Simulation summary

Q: What does r2SCAN ΔSCF on r2SCAN+rVV10 geometries give for a C atom (in a molecule with no bond to the surface; bonded to 2 H, N and C) of intact adsorbed (3-aminopropyl)triethoxysilane on hydroxylated α-Al2O3(0001) surface with 15.3 bridging OH groups per nm² (adsorbate coverage of 0.73 per nm²) (remark: its lab check passed, but had no case like this)?
A: The C 1s binding energy (referenced to the vacuum level of the adsorbate-free surface, calibrated to one measured line) is 290.68 eV.

Task: estimate the TASK on r2SCAN geometries result for heavily zinc-doped GaP (F-43m, 1.5×10²¹ dopant atoms/cm³ on 6.25% of the gallium sites) (neutral dopants on a regular lattice, r2SCAN cell of the dopant-free crystal, SOC off) (remark: not checked against measurements).
Answer: energy of the VBM above the Fermi level for the undoped host at the same hole concentration, assuming rigid bands 0.356 eV and g(E_F) of the undoped host in the rigid-band model at equal hole concentration 6.9e+21 per eV per cm³

Task: estimate the harmonic transition-state theory on RPBE//rev-vdW-DF2 result for the reaction Ni(CH2CHCH2)(Cp)* → Ni(CH2CHCH2)* + (Cp)* on Ni/Si-terminated NiSi(111) precovered with 2.6 N(CH3)2 per nm² (slab area 1.16 × 10⁻¹⁴ cm² per cell) (remark: the layer rearranges into a higher form than its reference, and a lower one may exist; the barrier may be too high, as the path starts above the reactants' lowest state; may be too fast, as any rise to the separated fragments isn't counted; the reactant is unbound in this method, so this means little).
Answer: log₁₀ of the forward rate constant k_f (s⁻¹) at 200 °C 5.1, log₁₀ of the forward rate constant k_f (s⁻¹) at 300 °C 6.4 and log₁₀ of the forward rate constant k_f (s⁻¹) at 400 °C 7.4

Task: estimate the DD-PBE0 on HSE06 geometries result for Ge on Al's site next to Mg on Al's site in wurtzite AlN (space group P63mc) (charge -1, spin 1/2, about C1 symmetry, nucleus: Al with 4 N at 1.84 to 1.90 Å, 3.22 Å from the atom with the most spin) (remark: this charge is never the stable one).
Answer: ²⁷Al C_Q -4.56 MHz and atomic spin population (Voronoi partitioning) 0.015 electrons

Task: estimate the HSE06 result for substitutional Ge on the La site paired with substitutional N on the O site in hexagonal La2O3 (lowest-energy configuration for each charge state) (remark: not checked against measurements).
Answer: ΔE_f (q = +2, E_F = E_VBM) at a hydrostatic volume change ΔV/V_0 = -1.5% 8 meV, ΔE_f (q = +2, E_F = E_VBM) at a hydrostatic volume change ΔV/V_0 = +1.5% -24 meV, ΔE_form (-2% biaxial strain, (001) plane, q = +2, E_F at VBM) -232 meV, ΔE_form (+2% biaxial strain, (001) plane, q = +2, E_F at VBM) 276 meV, change in defect formation energy at -1% strain under uniaxial stress along [100] for charge state +2, most favorable orientation, Fermi level at the VBM -16 meV and change in defect formation energy at +1% strain under uniaxial stress along [100] for charge state +2, most favorable orientation, Fermi level at the VBM -46 meV

Q: What does HISS give for an As dangling bond backed by three Ga, with the As replaced by O, near the HfO2/GaAs(110) interface (1.1 Å deep in GaAs from interface 2, the bottom (110) face of GaAs in contact with HfO2) (remark: one site in one model; the defect moves or rebonds away from this site; includes a wider rearrangement of the stack; the same calculation in HSE06 missed its lab check)?
A: The thermodynamic charge transition level ε(0/-2) referenced to the GaAs valence band maximum is 0.90 eV.

Task: estimate the HSE06-D3(BJ)//r2SCAN+rVV10 result for the reaction O-H* + Ta(NMe2)5 → O-Ta(NMe2)4* + HNMe2 (first ligand exchange) on a-SiO2 surface with an areal OH density of 4.1 × 10¹⁴ cm⁻² (simulation box cross-sectional area: 1.45 nm2) (remark: one patch of a glass that a learned potential made).
Answer: slab ε_LUMO referenced to the vacuum level (after the step, any evolved gas removed) -1.26 eV

Q: What does HSE06 ΔSCF on r2SCAN+rVV10 geometries give for a Hf atom (in C6H17HfN2O; bonded to 2 N and O, and to 2 O of the surface) of the adsorbed product of the step O-Hf(NEtMe)3* + H2O → O-Hf(NEtMe)2(OH)* + HNEtMe (earlier: Hf(NEtMe)4 binds at O-H and loses NEtMe as HNEtMe) on am-Ta2O5 with a surface OH concentration of 4.7 per nm² (adsorbate coverage of 0.79 per nm²) (remark: its lab check passed, but had no case like this; one small patch, and a learned potential made the glass; the surface is metastable, as it has a lower form; its calibration, in a metal, may not carry over; the product may have lower forms; less sure for a transition metal in a compound)?
A: The Hf 4f7/2 binding energy (referenced to the vacuum level of the adsorbate-free surface, calibrated to one measured line) is 20.45 eV.

Q: What does PBEsol give for polar orthorhombic Hf0.5Zr0.5O2 (space group 29) with cation-site Ba at 3.12% and compensating O vacancies on 1.56% of the O sublattice ((111)-oriented film at +3% epitaxial strain, biaxial, one Zr16Hf15BaO63 special quasirandom structure, uniform switching through the Pbcm phase, oxygen ions passing through the cation planes) (remark: the same calculation in r2SCAN+rVV10 missed its lab check; real films switch at far lower fields)?
A: The intrinsic coercive field from max. dE/dP along the path, forward switching is 17.1 MV/cm and the intrinsic coercive field for backward switching, from the steepest slope of the energy path is 15.0 MV/cm.

Task: estimate the HISS result for substitutional P on the C site paired with the C self-interstitial in 4H-CSi (at a hexagonal (h) C lattice site, total spin moment 0 μB in the +3 charge state and 1 μB in the +2 charge state, a metastable rather than ground state in the +2 charge state) (remark: it has rearranged away from the named sites; the pair isn't bound at some charges).
Answer: configuration-coordinate difference ΔQ between the q = +3 and q = +2 equilibrium geometries 1.49 amu^½ Å and max. atomic displacement, +3/+2 0.20 Å

Task: estimate the r2SCAN+rVV10//rev-vdW-DF2 result for H loss from CoH(PF3)4* to give Co(PF3)4* and H* on the Si-terminated (111) facet of CoSi2 already carrying 4.7 I adatoms per nm² (slab area 1.49 × 10⁻¹⁴ cm² per cell) (remark: the same calculation in rev-vdW-DF2 missed its lab check on clean surfaces' barriers).
Answer: activation energy (E_a) relative to the adsorbed reactant state 0.84 eV, saddle-point energy with respect to the gaseous reactant 0.27 eV and transition-state destabilization relative to the clean surface, both energies referenced to the gas (positive = less stable) -0.09 eV

Q: What does detailed balance with unit sticking on optB88-vdW//rev-vdW-DF2 give for PH3 adsorbed on Al-terminated NiAl(100) (remark: the same calculation in rev-vdW-DF2 missed its lab check on binding energies)?
A: The log10 of the rate constant for desorption in s⁻¹ at 200 °C is 6.7, the log10 of the rate constant for desorption in s⁻¹ at 300 °C is 8.1 and the log10 of the rate constant for desorption in s⁻¹ at 400 °C is 9.1.

Q: What does r2SCAN-D4//ωB97X-D3(BJ) give for the gas-phase ion-pair formation e⁻ + AlMe(NMe2)2 → AlMe(NMe2)⁻ + NMe2⁺ (rearranged) + e⁻ (remark: not checked against measurements)?
A: The thermochemical threshold at 0 K is 8.74 eV.

Q: What does r2SCAN give for Ru (space group Fm-3m, no. 225) ((111)[11-2] shear loading, all other σ_ij = 0) (remark: past the first instability in r2SCAN)?
A: The minimum eigenvalue of the acoustic tensor at 10.5% shear strain is 129.8 GPa, the minimum eigenvalue of the acoustic tensor at 14% shear strain is 100.2 GPa and the minimum eigenvalue of the acoustic tensor at 21% shear strain is 6.2 GPa.

Task: estimate the r2SCAN result for an O atom (bonded to 2 Ga and 2 Zn; 3.15 Å from the defect) at an O vacancy with one H 2.9 Å away (charge -1; as H on metal; the missing O was bonded to 1 Ga and 2 Zn; the metals nearest to the vacant site are Ga at 1.5 Å, Zn at 1.7 Å, Zn at 1.8 Å, Zn at 2.7 Å and Ga at 3.3 Å) in amorphous mixed oxide of indium, gallium and zinc in the atomic proportions 1:3:6 (remark: such values missed their lab check; a learned potential made the glass; metals trap two of the electrons, and in HSE06 such forms are almost never as stable as charge +1).
Answer: nuclear quadrupole coupling constant C_Q of ¹⁷O 2.90 MHz and EFG tensor asymmetry 0.53

Task: estimate the HSE06 result for substitutional Zn on the Sn site in rutile O2Sn (space group P42/mnm, no. 136) (charge 0, spin 1, about C2v symmetry, nucleus: Sn with 6 O at 1.99 to 2.16 Å, 2.16 Å from the atom with the most spin, mean of 2 alike) (remark: a lower, rearranged state exists).
Answer: atomic spin population (Voronoi partitioning) -0.006 electrons, PAW-sphere s spin population of the atom -0.003 electrons, spin-up minus spin-down p occupation in the atom's PAW sphere -0.007 electrons, integrated d spin density inside the atomic PAW sphere -0.002 electrons and f-orbital spin population in the atom's PAW sphere 0.001 electrons

Q: What does harmonic transition-state theory on optB88-vdW//rev-vdW-DF2 give for the loss of one Cl atom from adsorbed MoOCl4 to the Mo(321) surface, leaving MoOCl3* and Cl*, at a CO precoverage of 7.2 per nm² (slab area 1.11 × 10⁻¹⁴ cm² per cell) (remark: the same calculation in rev-vdW-DF2 missed its lab check on clean surfaces' barriers; the layer rearranges into a higher form than its reference, and a lower one may exist; any barrier to entering the layer is left out; may be too fast, as any rise to the separated fragments isn't counted)?
A: The log10 of the reactive sticking coefficient at 300 °C, neglecting site blocking by the layer is 0.0.

Q: What does PBEsol ΔSCF on r2SCAN+rVV10 geometries give for a surface Ga atom (bonded to 4 N, and to Ga of the adsorbate; 1.1 Å below the adsorbate-free surface's top heavy atom) beside reacted GaMe3 (split into CH3Ga (on Ga and N) and 2 × CH3 (on Ga)) on bare GaN(10-10) surface (adsorbate coverage of 1.01 per nm²) (remark: its lab check passed, but had no case like this; its calibration, in a metal, may not carry over; other products may be lower)?
A: The Ga 2p3/2 binding energy (referenced to the vacuum level of the adsorbate-free surface, calibrated to one measured line) is 1121.62 eV.

Task: estimate the RPBE//r2SCAN+rVV10 result for the reaction SiHCl2* → SiCl2* + H* (decomposition of an adsorbed fragment; the group's H moves to a surface Si atom that is three or more bonds from its site, and its Si atom bonds to a surface Si atom that is bonded to its site) at neighbouring atoms of two dimers in one row (Si-SiHCl2 and Si-H) on (001)-(2×1) surface of Si, clean away from the reaction site (slab model with a 2.36 nm² lateral cell) (remark: not checked against measurements; the reference surface isn't in its lowest form; the reference surface relaxed to a lower form).
Answer: reaction energy -0.81 eV and ΔE_r (product at best site found) -0.75 eV

Q: What does r2SCAN give for substitutional Co on the Ti site in anatase O2Ti (space group I41/amd, no. 141) (total spin moment of 3 μB in the 0 charge state and 4 μB in the -1 charge state, with a metastable structure in the 0 charge state) (remark: the same atoms are lower as another defect)?
A: The configuration-coordinate difference ΔQ between the q = 0 and q = -1 equilibrium geometries is 2.85 amu^½ Å and the max. atomic displacement, 0/-1 is 0.29 Å.

Task: estimate the HSE06 on r2SCAN geometries result for an O atom (bonded to 1 In and 2 Zn; to 2 In and 2 Zn without the defect; 2.34 Å from the defect) at an O vacancy (charge +2; the missing O was bonded to 1 In and 2 Zn; nearest metals In at 2.1 Å, Zn at 2.3 Å, Zn at 2.4 Å, Zn at 3.1 Å and Zn at 3.1 Å) in amorphous indium zinc oxide with an atomic In:Zn ratio of 1:5 (remark: such values missed their lab check; a learned potential made the glass).
Answer: nuclear quadrupole coupling constant C_Q of ¹⁷O 4.35 MHz

Q: What does r2SCAN+rVV10 give for a surface Ti atom (bonded to 8 Si, and to Al of the adsorbate; level with the adsorbate-free surface's top heavy atom) beside reacted AlHMe2 (split into C2H6Al (on Si and Ti) and H (on Si and Ti)) on clean C54-TiSi2(001) (adsorbate coverage of 0.64 per nm²) (remark: the thin slab distorts; the surface is metastable, as it has a lower form; other products may be lower)?
A: The smallest bond length d(Ti–Si) is 2.53 Å, the maximum bond distance r_max(Ti–Si) is 2.95 Å and the Ti–Al bond length to the adsorbate is 2.95 Å.

Task: estimate the r2SCAN ΔSCF result for a random atom in amorphous mixed oxide of indium, gallium and zinc in the atomic proportions 5:1:3 (defects: none) (remark: not checked against measurements; a learned potential made the glass).
Answer: O 1s XPS binding energy shift from the oxygen average of the defect-free film, mean of the 8 sites coordinated to 3 In and 1 Zn -0.12 eV, average O 1s chemical shift for oxygen bonded to 1 In, 1 Ga and 2 Zn (3 sites, relative to the mean oxygen binding energy in the defect-free film) 0.24 eV, O 1s XPS binding energy shift from the oxygen average of the defect-free film, mean of the 3 sites coordinated to 1 In and 3 Zn -0.04 eV, mean shift in Zn 2p core-electron binding energy (ΔCEBE) across 12 sites, measured from the zinc average in the defect-free film -0.06 eV and shift in Zn 2p core-electron binding energy (ΔCEBE) from the Zn average of the film without defects, minimum of 12 sites -0.39 eV

Q: What does ωB97M-V//ωB97X-D3(BJ) give for the reactant complex (RC) for the ligand-exchange reaction WHCl4 + AlH3 → WH2Cl3 + AlH2Cl in the gas phase (total electron spin 1/2) (remark: not checked against measurements; strong spin-orbit coupling is left out)?
A: The enthalpy relative to the separated reactants at 298 K is -110.8 kJ/mol.

Q: What does r2SCAN with HSE06 band edges give for Bi on Al's site in ScAl7N8 (space group Cm) (an ordered alloy, on the 2a site with 4 N neighbours at a mean 1.91 Å) (remark: spin-orbit coupling matters here, and is left out; the host's gap may be too narrow)?
A: The charge-state transition level (−1/−2) referenced to the VBM is 4.64 eV and the charge-state transition level (−1/−2) under the CBM is 0.71 eV.

Task: estimate the r2SCAN result for an O vacancy with added 2 H near the interface of SiO2 on Si(001) (model 3) (5.6 Å deep in a-SiO2, measured from interface 1) (remark: one site in one model; includes a wider rearrangement of the stack; the passivant doesn't stay bonded at the defect; its depth differs with its charge; not checked against measurements).
Answer: E_B (positive = exothermic binding) from 2 atomic H, same charge +2 on both sides of the reaction 3.53 eV

Q: What does r2SCAN ΔSCF give for an O atom (neighbours Ga at 1.80 Å (which has 4 O), Ga at 1.85 Å (4 O), In at 2.28 Å (5 O); 3.38 Å from the defect) at an O vacancy (charge +2; the missing O was bonded to 1 In and 2 Ga; nearest metals Ga at 2.4 Å, In at 2.5 Å, Ga at 3.4 Å, In at 3.4 Å and Ga at 3.4 Å) in amorphous mixed oxide of indium, gallium and zinc in the atomic proportions 2:3:1 (remark: not checked against measurements; a learned potential made the glass; includes a lasting rearrangement of the glass; without the cell's charged background, about 0.2 eV higher per unit of positive charge)?
A: The O 1s core-level binding energy shift relative to the O average in the defect-free film is -0.14 eV.

Q: What does RPBE ΔSCF on r2SCAN+rVV10 geometries give for a Si atom (bonded to 4 O, and to W of the surface) of intact adsorbed Si(OEt)4 on uncovered (110) face of tungsten (adsorbate coverage of 0.88 per nm²) (remark: its lab check passed, but had no case like this; partly dissociated, with a bond stretched by over 18%; at best metastable, as a reacted form is lower)?
A: The Si 2p3/2 core-level binding energy (CLBE, Fermi-level reference, aligned to one measured peak) is 101.61 eV.

Task: estimate the RPBE result for substitutional P on a Ti site at the C54 TiSi2(001)/Ru(0001) coincidence interface (one solute per 0.79 nm² of interface, 1:3 commensurate surface cells, twist angle 29.9°, in-plane strains of 2% and 1.4% in Ru, axes chosen so that a < b < c) (remark: the same calculation in r2SCAN missed its lab check; an idealized interface, with no sites tried inside the Ru; the conductor would break within itself first).
Answer: Δ(2γ_int) per solute atom in the Rice-Wang model, solute on the Ru fracture surface (negative = embrittling) -3.02 eV

Q: What does PBE0-D3(BJ)//ωB97X-D3(BJ) give for the gas-phase dissociative ionization e⁻ + Ge(hmds)(OH) → Ge(OH) + hmds⁺ (rearranged) + 2 e⁻ (hmds: bis(trimethylsilyl)amido) (remark: not checked against measurements)?
A: The thermochemical threshold at 0 K is 9.43 eV.

Task: estimate the LAK on r2SCAN geometries result for a Zn atom (bonded to 4 O; 2.47 Å from the defect) (the higher in coupling of 2 such) at interstitial H (charge -1; as a hydroxyl; nearest metals Zn at 2.4 Å, Zn at 2.5 Å, Zn at 2.5 Å, Zn at 2.6 Å and In at 3.0 Å) in amorphous indium zinc oxide with an atomic In:Zn ratio of 2:1 (remark: such values missed their lab check; a learned potential made the glass; it may ionize in a larger cell; metals trap two of the electrons, and in HSE06 such forms are almost never as stable as charge +1).
Answer: ⁶⁷Zn NQCC (C_Q) 15.4 MHz

Q: What does r2SCAN with a full core hole give for an O atom (neighbours In at 2.08 Å (which has 5 O), In at 2.12 Å (3 O), In at 2.15 Å (6 O); 2.79 Å from the defect) at an O vacancy (charge 0; the missing O was bonded to 3 In; nearest metals In at 1.8 Å, In at 2.0 Å, In at 2.6 Å, In at 3.5 Å and In at 3.8 Å) in In2O3 in the amorphous phase (convolved with a 1 eV broadening function, energies calibrated on the observed peak of ZnO) (remark: not checked against measurements; a learned potential made the glass; the structure isn't a minimum in HSE06)?
A: The maximum cross-section σ_max of the 1st of 2 O K-edge absorption peaks is 0.81 Mb and the X-ray absorption cross-section σ at the 2nd of 2 O K-edge peaks is 0.69 Mb.